Calculated properties

compound  space group  case  functional  remark  result
CrInFBrCl  Pmm2  ferromagnetic  SOGGA  -  density of states within about 0.2 eV of the Fermi level 0.176 states/eV per atom; spin polarisation near the Fermi level 99.81 %; largest spin moment on one atom 3.649 μB
AuSi4P2  C2/m  -  HSE  -  density of states within about 0.2 eV of the Fermi level 0.231 states/eV per atom
Hf5ZrSe3  R3  -  SCAN  -  density of states within about 0.2 eV of the Fermi level 0.341 states/eV per atom
Ag7Cu2  P-31m  -  HSE  -  density of states within about 0.2 eV of the Fermi level 0.211 states/eV per atom
RhCo5Mo2  Amm2  biaxially strained by +3% in the (010) plane  optB86b-vdW  -  density of states within about 0.2 eV of the Fermi level 0.829 states/eV per atom; spin polarisation near the Fermi level -2.33 %; largest spin moment on one atom 0.527 μB
ScBa2Se4  I4/mmm  -  GGA-PBEsol  doubtful: the average over energy may be far from the value at the Fermi level itself, and can even change the other way  density of states within about 0.2 eV of the Fermi level 0.991 states/eV per atom
Pt3Pd3Ru2  C222  -  r²SCAN  -  density of states within about 0.2 eV of the Fermi level 1.295 states/eV per atom
Zn3Ni2Nb2  C2/m  -2% [010] uniaxial strain  r²SCAN  -  density of states within about 0.2 eV of the Fermi level 0.637 states/eV per atom; energy relative to the unstrained cell 2.059 meV/atom; uniaxial stress, positive in tension -2.186 GPa
InPd3Ag3Sb  Imm2  biaxially strained by -1.2% in the (010) plane  HSE  -  density of states within about 0.2 eV of the Fermi level 0.290 states/eV per atom; energy relative to the unstrained cell 2.774 meV/atom; mean in-plane stress, positive in tension -2.216 GPa
Al5Ru2Ta  I4/mmm  -  GGA-PBEsol  -  density of states within about 0.2 eV of the Fermi level 0.627 states/eV per atom; shear modulus (Hill average) 86.82 GPa; Young's modulus (Hill average) 217.8 GPa; elastic constant C11 271.6 GPa; elastic constant C12 64.07 GPa; elastic constant C13 113.0 GPa
Cu2Pt3Fe  P4/mmm  -  DFT-LDA  -  density of states within about 0.2 eV of the Fermi level 0.692 states/eV per atom; spin polarisation near the Fermi level -54.35 %; largest spin moment on one atom 3.058 μB
Ti7Bi  I4/mmm  +3% biaxial strain in the (110) plane  DFT-LDA  doubtful: the average over energy may be far from the value at the Fermi level itself, and can even change the other way  density of states within about 0.2 eV of the Fermi level 1.432 states/eV per atom